{"formula": "ScSb3Se2Te4", "case": "substitutional tin on the antimony site (Sn_Sb) (site 2 of 3) in a sheet, 1 in 6", "xc": "LDA", "remark": "doubtful", "workfunction [eV]": 4.9}
{"formula": "VCrMo2N4", "sg": "P-3m1", "case": "(11-20) surface plane, 5.6 Å film", "xc": "PBE", "remark": "doubtful", "workfunction [eV]": 4.0}
{"formula": "TiNbO4", "sg": "Cmmm", "case": "(100) surface plane, 6.6 Å film", "xc": "vdW-DF", "workfunction [eV]": 4.8}
{"formula": "Cu3Sn", "sg": "P63/mmc", "case": "(0001) surface, 6.4 Å film", "xc": "r2SCAN", "workfunction [eV]": 4.6}
{"formula": "SnBiSbTe4", "case": "neutral tellurium antisite on the bismuth site (Te_Bi) in a sheet, 28-atom cell", "xc": "LDA", "workfunction [eV]": 5.0}
{"formula": "rock salt lanthanum monotelluride", "case": "(001) surface plane, 6.4 Å film", "xc": "PBEsol", "workfunction [eV]": 3.2}
{"formula": "MnFePdNi", "sg": "P4mm", "case": "(110) surface plane, 7.6 Å film", "xc": "PW91", "workfunction [eV]": 4.2}
{"formula": "Ti2CrSi6", "sg": "C222", "case": "(001) surface, 12.9 Å film", "xc": "PBEsol", "remark": "doubtful", "workfunction [eV]": 3.5}
{"formula": "LiLaBi2", "sg": "P4/nmm", "case": "(100) surface, 9.1 Å film", "xc": "r2SCAN", "workfunction [eV]": 3.7}
{"formula": "Ni2Cu", "sg": "P-3m1", "case": "(11-20) surface, 3.8 Å film", "xc": "LDA", "workfunction [eV]": 4.4}
{"formula": "SnCuO2", "sg": "P4mm", "case": "atomically thin sheet, 1 layer", "xc": "PBE+D3(BJ)+U", "remark": "doubtful: the k-mesh, or the interpolation on it, may be too coarse", "workfunction [eV]": 5.2}
{"formula": "hcp Al", "sg": "P63/mmc", "case": "(10-10) surface, 12.3 Å film", "lab value": "Al (Fm-3m): work function 4.1 eV (typical value)", "xc": "r2SCAN", "workfunction [eV]": 4.1}
{"formula": "1T-TiSe2", "sg": "P-3m1", "case": "sheet, 5 layers", "xc": "PBE+D3(BJ)", "workfunction [eV]": 5.3}
{"formula": "VCo2NiSi2", "sg": "Pmn2_1", "case": "(100) surface plane, 7.3 Å film", "xc": "PBE", "workfunction [eV]": 4.7}
{"formula": "211 MAX phase vanadium aluminum carbide", "case": "(11-20) surface plane, 4.3 Å film", "xc": "PBEsol", "workfunction [eV]": 4.2}
{"formula": "LaPd2In", "sg": "P6_3/mmc", "case": "(10-10) surface plane, 8.0 Å film", "xc": "PBE", "workfunction [eV]": 3.3}
{"formula": "HfTiSe2Te2", "sg": "P2/m", "case": "atomically thin sheet, 2 layers", "xc": "LDA", "workfunction [eV]": 5.3}
{"formula": "Y2AlSi2", "sg": "Immm", "case": "(100) surface, 6.1 Å film", "xc": "r2SCAN", "workfunction [eV]": 3.6}
{"formula": "B2 AuZn", "case": "(110) surface plane, 11.2 Å film", "xc": "r2SCAN", "workfunction [eV]": 4.9}
{"formula": "ZrTi7N4", "sg": "Amm2", "case": "(010) surface plane, 3.5 Å film", "xc": "revPBE", "workfunction [eV]": 3.0}
{"formula": "Li3InGa", "sg": "R3m", "case": "(11-20) surface plane, 9.2 Å film", "xc": "PBEsol", "workfunction [eV]": 3.9}
{"formula": "PtNiGeSi", "sg": "P21/m", "case": "(010) surface, 5.3 Å film", "xc": "PBEsol", "workfunction [eV]": 4.8}
{"formula": "AgInSSe", "sg": "R3m", "case": "(11-20) surface plane, 5.8 Å film", "xc": "PBEsol", "workfunction [eV]": 4.8}
{"formula": "InSb", "case": "(010) film, about 9 Å thick, with As for the outermost Sb", "xc": "LDA", "workfunction [eV]": 4.6}
{"formula": "SnSi2", "sg": "I4_1/amd", "case": "(110) surface plane, 5.2 Å film", "xc": "r2SCAN", "workfunction [eV]": 4.3}
{"formula": "half-Heusler LiInSn", "case": "(110) surface plane, 11.8 Å film", "xc": "PBE", "remark": "doubtful", "workfunction [eV]": 3.4}
{"formula": "Nb3B2", "sg": "P4/mbm", "case": "(100) surface plane, 9.2 Å film", "lab value": "Nb3B2 (P4/mbm): work function 3.37 eV (298 K)", "xc": "PBEsol", "workfunction [eV]": 4.0}
{"formula": "Hf2Cd", "sg": "I4/mmm", "case": "(001) surface plane, 13.7 Å film", "xc": "PBE", "workfunction [eV]": 4.2}
{"formula": "BaAu2PbO4", "sg": "C2/m", "case": "(010) surface plane, 5.7 Å film", "xc": "r2SCAN", "workfunction [eV]": 4.8}
{"formula": "Pt2Pd4GeSi2", "sg": "Amm2", "case": "(110) surface plane, 5.2 Å film", "xc": "PBE", "workfunction [eV]": 4.7}
{"formula": "B20 PtAl", "sg": "P213", "case": "(110) surface, 10.4 Å film", "xc": "PW91", "workfunction [eV]": 4.5}
{"formula": "boron phosphide", "case": "film, in (110) orientation,, about 10 Å thick, with Sb for the outermost P", "xc": "PBEsol", "workfunction [eV]": 4.1}